DFT results

## gaseous NiF2, name: nickel difluoride
PBE0-D3(BJ)//ωB97X-D3(BJ) results
remark: not checked against measurements
vertical IE: 12.18 eV
IP_ad: 11.97 eV
VEA: 2.06 eV
AEA: 2.14 eV
E(neutral) − E(anion) at the anion's equilibrium geometry: 2.39 eV

## gaseous InH(NMe3), name: hydrido(trimethylamine)indium
r2SCAN-D4//ωB97X-D3(BJ) results
remark: not checked against measurements
vertical IE: 6.77 eV
IP_ad: 6.56 eV

## gaseous AlH3(SMe2), name: (dimethyl sulfide)trihydridoaluminium
ωB97M-V//ωB97X-D3(BJ) results
remark: not checked against measurements
vertical IE: 9.98 eV
IP_ad: 8.83 eV
adiabatic electron affinity (anion is a weakly bound complex of fragments): 0.40 eV
VDE (anion optimizes to a loose complex of fragments): 3.91 eV

## gaseous Ga(OEt)2, name: diethoxogallium
B2GP-PLYP-D3(BJ)//ωB97X-D3(BJ) results
remark: not checked against measurements
vertical IE: 8.00 eV
IP_ad: 6.97 eV
VEA: 1.53 eV
AEA: 2.20 eV
E(neutral) − E(anion) at the anion's equilibrium geometry: 2.68 eV

## gaseous IrCp(CO)2, name: dicarbonyl(cyclopentadienyl)iridium
ωB97M-V//ωB97X-D3(BJ) results
remark: not checked against measurements
vertical IE: 7.66 eV
IP_ad: 7.36 eV
AEA: 0.08 eV
E(neutral) − E(anion) at the anion's equilibrium geometry: 1.23 eV

## gaseous MoCp2, name: bis(cyclopentadienyl)molybdenum
B2GP-PLYP-D3(BJ)//ωB97X-D3(BJ) results
vertical IE: 5.98 eV

## gaseous InMe2(CF3), name: dimethyl(trifluoromethyl)indium
r2SCAN-D4//ωB97X-D3(BJ) results
remark: not checked against measurements
vertical IE: 9.28 eV
IP_ad: 8.20 eV
VEA: 0.25 eV
AEA: 1.02 eV
E(neutral) − E(anion) at the anion's equilibrium geometry: 1.82 eV

## gaseous VF5, name: vanadium pentafluoride
B2GP-PLYP-D3(BJ)//ωB97X-D3(BJ) results
remark: not checked against measurements
vertical IE: 14.91 eV
IP_ad: 12.91 eV
VEA: 3.38 eV
AEA: 3.98 eV
E(neutral) − E(anion) at the anion's equilibrium geometry: 4.32 eV

## gaseous Ta(O)H2, name: dihydridooxotantalum
r2SCAN-D4//ωB97X-D3(BJ) results
remark: not checked against measurements
vertical IE: 8.61 eV
IP_ad: 8.24 eV
VEA: 1.01 eV

## gaseous PtCp(OH), name: (cyclopentadienyl)(hydroxo)platinum
r2SCAN-D4//ωB97X-D3(BJ) results
remark: not checked against measurements
vertical IE: 7.87 eV
IP_ad: 7.23 eV
VEA: 0.90 eV
adiabatic electron affinity EA_ad (anion undergoes rearrangement): 1.66 eV
VDE of the anion after isomerisation: 2.18 eV

## gaseous GaMe2(OH2), name: aquadimethylgallium
PBE0-D3(BJ)//ωB97X-D3(BJ) results
remark: not checked against measurements
vertical IE: 6.34 eV
IP_ad: 5.07 eV
VEA: 0.26 eV
adiabatic electron affinity (anion is a weakly bound complex of fragments): 1.11 eV
VDE (anion optimizes to a loose complex of fragments): 1.64 eV

## gaseous CaF2, name: calcium difluoride
r2SCAN-D4//ωB97X-D3(BJ) results
remark: not checked against measurements
vertical IE: 11.03 eV
IP_ad: 10.51 eV
VEA: 0.58 eV
AEA: 0.77 eV
E(neutral) − E(anion) at the anion's equilibrium geometry: 0.90 eV